First-principles data

Formula	Space group	Case	Functional	Remark	Result	observed
BaSrS$_3$	No. 109	-	PET-OMat-S+D3(BJ) (machine-learned potential)	-	highest zone-centre vibration of the computed cell 463.0 cm⁻¹; energy of mixing from Ba2S3 and Sr2S3 in the I41md structure 32.23 meV/atom	-
Sr2Ba2IrRhO8	Amm2	-	PBE	doubtful: it includes the strain energy of another functional's geometry	energy of formation -1.90 eV/atom	-
IrNiGeSi(110) surface	No. 25	6.8-Å-thick slab	r2SCAN	-	mean distance to the nearest neighbour 2.374 Å; distance between the film's outermost nuclei 4.729 Å; shortest distance between two atoms 2.275 Å	-
BaZrS3	P3m1	(11-20) surface, 4.5 Å film	HSE06@PBE	-	electron affinity 2.23 eV	-
PdNi	R-3m	(11-20) surface, 5.4 Å film	PBEsol	-	work function 4.55 eV	-
Ga$_6$PN$_5$	No. 8	-	HSE06@PBE	-	theoretical band gap 2.05 eV	-
GeSi$_7$	No. 6	Sn on the Ge site, 1 of 4 replaced	HSE06@PBE	-	theoretical widest gap near the Fermi level 0.782 eV; theoretical gap between filled and empty levels 0.782 eV	-
PdNi$_7$Ge$_4$Si$_4$	No. 6	-	r2SCAN	-	density of states within about 0.4 eV of the Fermi level 0.292 states/eV per atom	-
WGeSi	No. 63	-	PET-OMat-S (machine-learned potential)	-	bulk modulus 188 GPa	-
BaSrF$_4$(11-20) surface	No. 166	4.3-Å-thick slab	PBE	-	surface energy 0.38 J/m2	-
MnCo	No. 187	-	PBEsol	-	volume 10.0 Å³/atom	-
Ag$_2$PdSn(100) surface	No. 59	7.0-Å-thick slab	PBEsol	-	surface energy 0.95 J/m2	-
WMo(001) surface	No. 74	18.0-Å-thick slab	PBEsol	doubtful: it includes the strain energy of another functional's geometry	surface energy 3.35 J/m2	-
MnP-type WP	Pnma	(001) surface, 9.3 Å film	PBEsol	-	mean distance to the nearest neighbour 2.437 Å; distance between the film's outermost nuclei 8.444 Å; shortest distance between two atoms 2.408 Å	-
BAs	No. 194	freestanding sheet, thickness 1 layer	r2SCAN	-	ionization energy 5.12 eV	-
Sb4S3Te3	C2/m	-	PBE	-	mean electron mass 0.16 m_e	-
Ni$_3$P$_2$Cl$_2$(010) surface	No. 12	6.3-Å-thick slab	PBE	-	density of states within about 0.2 eV of the Fermi level 0.454 states/eV per atom	-
GeBi2Te4	R3m	sheet, 1 layer	PBE	doubtful	electron affinity 4.22 eV	-
AuCuSn$_2$	No. 156	Zn on the Cu site (site 3 of 3), 1 of 9 replaced	WC	doubtful	density of states within about 0.4 eV of the Fermi level 0.316 states/eV per atom	-
c-Si(110) surface	-	7.7 Å slab, dangling bonds saturated with H	PET-MAD-S 1.6 (machine-learned potential)	-	surface energy relative to the bulk and H2 molecules 0.239 J/m²	-
TaSn$_2$SSe$_5$	-	freestanding sheet	PBE	-	density of states within about 0.4 eV of the Fermi level 0.241 states/eV per atom	-
PtS$_2$	No. 164	freestanding sheet, 4-layer	HSE03	-	theoretical smallest direct gap 1.462 eV	-
WRuO$_4$	No. 65	-	PBEsol	-	energy of formation -1.62 eV/atom	-
Pd$_2$GeSi	No. 26	-	PBEsol	-	volume 15.2 Å³/atom	-
BiNbSe4	Pmn21	-	LDA	-	volume 25.3 Å³/atom	-
SnF$_2$(111) surface	No. 225	6.7-Å-thick slab	HSE06@PBE	-	ionization energy 6.26 eV	-
LaSi2TaO8	I-4m2	(100) surface, 6.9 Å film	r2SCAN	-	surface energy 0.58 J/m2	-
Ag$_2$ZnSnO$_4$(010) surface	No. 12	4.8-Å-thick slab	PBE	-	work function 5.15 eV	-
B2 PdCu(110) surface	-	18.8-Å-thick slab	LDA	doubtful	density of states within about 0.2 eV of the Fermi level 0.717 states/eV per atom	-
α-LiBO$_2$(010) surface	-	4.4-Å-thick slab	r2SCAN	-	surface energy 1.09 J/m2	-
zincblende GaN(110) surface	No. 216	6.4-Å-thick slab	PBE	-	theoretical smallest direct gap 1.833 eV	bulk GaN (zincblende, F-43m): band gap = 3.28 eV (0 K)
In5P3As2	I-4m2	(100) surface, 8.4 Å film	r2SCAN	doubtful: it includes the strain energy of another functional's geometry	surface energy 0.65 J/m2	-